{"compound": "Au₄Ag₂Li₃", "space_group": "No. 12", "method": "HSE", "theoretical bandgap energy [eV]": 0.00}
{"compound": "Mg₃HgTe₂Se₂", "space_group": "No. 35", "method": "PBE0", "theoretical bandgap energy [eV]": 2.46}
{"compound": "Pb₂FeBiO₆(0 1 0) surface", "space_group": "No. 12", "system": "8.5 Å film", "method": "r²SCAN", "remark": "not the ground state", "theoretical bandgap energy [eV]": 0.88}
{"compound": "Zr₄RuAlC₂(112̄0) surface", "space_group": "No. 187", "system": "8.1 Å film", "method": "HSE", "theoretical bandgap energy [eV]": 0.00}
{"compound": "Hg₄SSe₃", "space_group": "No. 38", "method": "HSE", "theoretical bandgap energy [eV]": 0.00}
{"compound": "Sc₃RhNi₂(1 1 0) surface", "space_group": "No. 123", "system": "8.9 Å film", "method": "r2SCAN+rVV10", "theoretical bandgap energy [eV]": 0.00}
{"compound": "MgNiO₃(1 0 0) surface", "space_group": "No. 62", "system": "5.1 Å film", "method": "HSE", "theoretical bandgap energy [eV]": 1.53}
{"compound": "Nb₂CoAl₃", "system": "(10-10) film, about 13 Å thick (on the ordered crystal's own axes), with Ru for the outermost Al", "method": "HISS", "theoretical bandgap energy [eV]": 0.00}
{"compound": "Pd₄Te(1 1 0) surface", "space_group": "No. 114", "system": "7.6 Å film", "method": "HISS", "theoretical bandgap energy [eV]": 0.00}
{"compound": "HfPtPd₂", "space_group": "No. 63", "method": "DFT-LDA", "theoretical bandgap energy [eV]": 0.00}
{"compound": "CaSc₂Zn₉(1 0 0) surface", "space_group": "No. 12", "system": "8.5 Å film", "method": "r²SCAN", "theoretical bandgap energy [eV]": 0.00}
{"compound": "Al₂O₃", "space_group": "No. 194", "method": "EV93", "theoretical bandgap energy [eV]": 4.99, "measured": "Al2O3 (phase not stated): band gap = 8.8 eV (approximate)"}
{"compound": "PtAu₃(1 1 0) surface", "space_group": "No. 47", "system": "9.3 Å film", "method": "r2SCAN+SOC", "theoretical bandgap energy [eV]": 0.00}
{"compound": "ReTe₂", "space_group": "No. 205", "method": "rVV10", "theoretical bandgap energy [eV]": 0.00}
{"compound": "La₂Pd₃Zn₆(101̄0) surface", "space_group": "No. 189", "system": "19.8 Å film", "method": "HISS", "theoretical bandgap energy [eV]": 0.00}
{"compound": "SrCaO₂", "space_group": "No. 123", "method": "HSE", "theoretical bandgap energy [eV]": 4.94}
{"compound": "Ag₂ZnIn₂S₅", "space_group": "No. 8", "method": "HSE", "theoretical bandgap energy [eV]": 1.28}
{"compound": "Ti₃Pt₃Ge₂Si", "space_group": "No. 189", "method": "GGA-PBEsol", "theoretical bandgap energy [eV]": 0.00}
{"compound": "Y₂AgSe(1 1 0) surface", "space_group": "No. 63", "system": "11.7 Å film", "method": "r²SCAN", "theoretical bandgap energy [eV]": 0.00}
{"compound": "CrIr(1 0 1) surface", "space_group": "No. 123", "system": "8.6 Å film", "method": "HISS", "theoretical bandgap energy [eV]": 0.00}
{"compound": "Fe₄Co₄PtNi(0 1 0) surface", "space_group": "No. 38", "system": "7.2 Å film", "method": "HSE", "theoretical bandgap energy [eV]": 0.00}
{"compound": "V₈Mo", "space_group": "No. 139", "method": "HSE", "theoretical bandgap energy [eV]": 0.00}
{"compound": "PtAg₃", "system": "(010) film, about 8 Å thick ({110} on the underlying cubic axes), with Cd for the outermost Ag", "method": "HISS", "theoretical bandgap energy [eV]": 0.00}
{"compound": "Sc4Au2CuGa", "space_group": "R-3m", "system": "(11-20) surface, 9.4 Å film", "method": "r²SCAN", "theoretical bandgap energy [eV]": 0.00}
{"compound": "TaMoS₂Se₂", "space_group": "No. 10", "method": "r²SCAN", "theoretical bandgap energy [eV]": 0.00}
{"compound": "Rb2CaSn2Se4", "space_group": "C2/m", "method": "LAK", "theoretical bandgap energy [eV]": 1.05}
{"compound": "Ti₄Cu₅Ag₇", "space_group": "No. 215", "method": "r2SCAN-L", "theoretical bandgap energy [eV]": 0.00}
{"compound": "Sr3In4Ge2", "space_group": "C2/m", "method": "WC", "theoretical bandgap energy [eV]": 0.00}
{"compound": "MgHfNiZn", "space_group": "No. 216", "method": "DFT-LDA", "theoretical bandgap energy [eV]": 0.00}
{"compound": "TiAuCuIn(1 1 0) surface", "space_group": "No. 216", "system": "4.5 Å film", "method": "HSE", "theoretical bandgap energy [eV]": 0.00}
{"compound": "Sc₃PdO(1 1 0) surface", "space_group": "No. 63", "system": "6.4 Å film", "method": "HSE", "theoretical bandgap energy [eV]": 0.00}
{"compound": "HgSnBi₂(112̄0) surface", "space_group": "No. 166", "system": "6.6 Å film", "method": "GGA-PBEsol", "theoretical bandgap energy [eV]": 0.00}